| Compound | Symmetry | System | Theory | Remark | Result |
|---|---|---|---|---|---|
| Y3Pt2Ga9 | Immm | r2SCAN-optimized geometry with lattice parameters a < b < c | r2SCAN + spin-orbit coupling + Boltzmann transport with a constant mean free path | the same calculation in r2SCAN missed its lab check; a component's sign depends on the scattering that is assumed; so anisotropic that a polycrystal's value can lie far from the mean | ordinary Hall coefficient R0 at 295 K in a weak field parallel to a (negative for electron-like carriers) 4.28 ×10⁻¹⁰ m³/C; weak-field ordinary Hall coefficient at 295 K with the magnetic field along the b axis 1.71 ×10⁻¹⁰ m³/C; low-field ordinary RH (295 K, H ∥ c) -0.805 ×10⁻¹⁰ m³/C; direction-averaged initial slope dρ_H/dB of the ordinary Hall resistivity at 295 K (negative if electron-like) 1.73 ×10⁻¹⁰ m³/C |
| intermediate in the aqueous oxidation of the Ge-Si bond of Ge(SiH3)2F-SiH3 (a cluster model of SiGe) by H2O2 | - | 3 further explicit waters, etchant at 1 mol/L, multistep oxidation; at this point: with the bond whole | ωB97M-V/SMD//B3LYP-D4 | - | Wiberg bond index (WBI) for the Ge-Si bond to the departing group 0.86; charge of the central Ge in Knizia's intrinsic atomic orbital scheme 0.28 e; intrinsic atomic orbital (IAO) charge of the departing silicon 0.60 e |
| amorphous-phase InGaZnO4 | - | O atom (bonded to 3 In and 1 Ga; 3.47 Å from the defect) at interstitial H (charge +1; as a hydroxyl; nearest metals Ga at 2.3 Å, In at 2.6 Å, Ga at 2.6 Å, Zn at 2.7 Å and Ga at 2.9 Å) | HSE06 on r2SCAN geometries | such values missed their lab check; a learned potential made the glass | ¹⁷O quadrupole coupling constant (C_Q) -1.75 MHz |
| the reaction CH3C(O)NCH* + O* → CH3C(O)NC* + OH* on Ru(10-15) | - | - | r2SCAN+rVV10//rev-vdW-DF2 | the same calculation in rev-vdW-DF2 missed its lab check | transition-state energy relative to the separately adsorbed reactants 1.42 eV |
| WOCl4 adsorbed on the hydroxylated α-Al2O3 (0001) surface (15.3 bridging OH nm⁻²) | - | molecular adsorption, coverage 0.73 nm⁻² | r2SCAN+rVV10 | a bond of the surface opens | net atoms-in-molecules (Bader) charge on the adsorbate -0.26 e; change in vacuum level on adsorption 1.44 eV |
| Mn atom adsorbed on divacancy-defective free-standing graphene | - | as adsorbed, periodic sheet model with 70 atoms | r2SCAN+rVV10 | - | work function on the side with the atom 4.33 eV |
| clean Ir(111) | - | C atom (in C6H18N3Si; bonded to 3 H and N; C-N 1.48 Å; one of 5 alike) of reacted SiH(NMe2)3 (split into C6H18N3Si (on Ir) and H (on Ir)), surface coverage 0.98 nm⁻² | PBEsol ΔSCF on r2SCAN+rVV10 geometries | its lab check passed, but had no case like this; other products may be lower | binding energy of the C 1s photoemission line (zero at the Fermi level, calibrated using one measured line) 285.38 eV |
| amorphous In-Zn oxide (In:Zn = 1:3) | - | Zn atom (bonded to 4 O at 1.97 to 2.09 Å), defect-free, quenched sample 4 | r2SCAN meta-GGA | such values missed their lab check; a learned potential made the glass | C_Q(⁶⁷Zn) 21.0 MHz; EFG asymmetry parameter η 0.66 |